Computed values

At the r2SCAN meta-GGA level, V3W2Si3 (Ibam) shows a lightness in the CIE L*a*b* color space of 79, an a* of 1, a CIE b* of 4 and a chroma in the CIE L*a*b* colour space of 4. According to r2SCAN meta-GGA, tetragonal ordered Ba0.5Sr0.5Zn (P4/mmm) has a lightness in the CIE L*a*b* color space of 83, an a* of 0.00, a CIE b* of -2 and a chroma in the CIE L*a*b* colour space of 2. At the r2SCAN meta-GGA level, hexagonal Sc3Ag2In3 (P-62m) shows a lightness in the CIE L*a*b* color space of 76, an a* of 3, a CIE b* of 6 and a chroma in the CIE L*a*b* colour space of 7. According to r2SCAN+rVV10, orthorhombic NaBaAs2 (Pnma) has a lightness in the CIE L*a*b* color space of 60, an a* of 0.00, a CIE b* of -9 and a chroma in the CIE L*a*b* colour space of 9. According to r2SCAN meta-GGA, tetragonal HfNi5Ge (P4/mmm) has a lightness in the CIE L*a*b* color space of 82, an a* of 0.00, a CIE b* of 4 and a chroma in the CIE L*a*b* colour space of 4. At the r2SCAN meta-GGA level, B11 ZrAg (P4/nmm) shows a lightness in the CIE L*a*b* color space of 82, an a* of 1, a CIE b* of 0.00 and a chroma in the CIE L*a*b* colour space of 1. At the r2SCAN meta-GGA level, orthorhombic RhCuZn6 (Pmm2) shows a lightness in the CIE L*a*b* color space of 81, an a* of 3, a CIE b* of 7 and a chroma in the CIE L*a*b* colour space of 8. At the r2SCAN+rVV10 level, tetragonal BaAg2BiS4 (I-42m) shows a lightness in the CIE L*a*b* color space of 64, an a* of -7, a CIE b* of 1 and a chroma in the CIE L*a*b* colour space of 7. At the r2SCAN meta-GGA level, rhombohedral Nb2InB (R-3m) shows a lightness in the CIE L*a*b* color space of 76, an a* of 1, a CIE b* of -1 and a chroma in the CIE L*a*b* colour space of 2. According to r2SCAN meta-GGA, cubic ordered Ta0.5Nb0.5Mo (Fm-3m) has a lightness in the CIE L*a*b* color space of 77, an a* of 3, a CIE b* of -1 and a chroma in the CIE L*a*b* colour space of 3. At the r2SCAN meta-GGA level, tetragonal Y2Cu4AlSi3 (P-4m2) shows a lightness in the CIE L*a*b* color space of 74, an a* of 4, a CIE b* of -4 and a chroma in the CIE L*a*b* colour space of 5. At the r2SCAN meta-GGA level, orthorhombic SrMg4Ga2 (Cmmm) shows a lightness in the CIE L*a*b* color space of 85, an a* of 2, a CIE b* of 1 and a chroma in the CIE L*a*b* colour space of 2. At the r2SCAN meta-GGA level, Ca2IrPd3Ge4 (P-4m2) shows a lightness in the CIE L*a*b* color space of 82, an a* of -5, a CIE b* of 13 and a chroma in the CIE L*a*b* colour space of 14. According to r2SCAN meta-GGA, tetragonal MgGa6 (P4/mmm) has a lightness in the CIE L*a*b* color space of 94, an a* of 0.00, a CIE b* of -1 and a chroma in the CIE L*a*b* colour space of 1. At the r2SCAN meta-GGA level, rhombohedral ordered Hf0.25Zr0.75Ru (R-3m) shows a lightness in the CIE L*a*b* color space of 76, an a* of 2, a CIE b* of 3 and a chroma in the CIE L*a*b* colour space of 3. According to r2SCAN meta-GGA, orthorhombic Ti2V2Al3 (Cmmm) has a lightness in the CIE L*a*b* color space of 80, an a* of 1, a CIE b* of 5 and a chroma in the CIE L*a*b* colour space of 5. At the r2SCAN meta-GGA level, hexagonal YWGe3 (P63/mmc) shows a lightness in the CIE L*a*b* color space of 76, an a* of -1, a CIE b* of -4 and a chroma in the CIE L*a*b* colour space of 4. At the r2SCAN meta-GGA level, tetragonal Sr2Pt3ZnGe4 (P-4m2) shows a lightness in the CIE L*a*b* color space of 78, an a* of 5, a CIE b* of 2 and a chroma in the CIE L*a*b* colour space of 5. According to r2SCAN+rVV10, Ba3LaSe4 (Cmmm) has a lightness in the CIE L*a*b* color space of 39, an a* of -2, a CIE b* of -13 and a chroma in the CIE L*a*b* colour space of 13. At the r2SCAN+rVV10 level, tetragonal BaPdZnSb2 (P4/nmm) shows a lightness in the CIE L*a*b* color space of 69, an a* of 6, a CIE b* of -7 and a chroma in the CIE L*a*b* colour space of 9. According to r2SCAN meta-GGA, tetragonal SrMgZnGa2 (I-4m2) has a lightness in the CIE L*a*b* color space of 80, an a* of -7, a CIE b* of 2 and a chroma in the CIE L*a*b* colour space of 7. At the r2SCAN meta-GGA level, orthorhombic V3Fe4Al (Pmmm) shows a lightness in the CIE L*a*b* color space of 75, an a* of 4, a CIE b* of -2 and a chroma in the CIE L*a*b* colour space of 4. According to r2SCAN meta-GGA, orthorhombic SrPt5As2 (Immm) has a lightness in the CIE L*a*b* color space of 75, an a* of -1, a CIE b* of 4 and a chroma in the CIE L*a*b* colour space of 4. At the r2SCAN meta-GGA level, orthorhombic Ca2PtZn (Amm2) shows a lightness in the CIE L*a*b* color space of 77, an a* of -2, a CIE b* of 2 and a chroma in the CIE L*a*b* colour space of 3.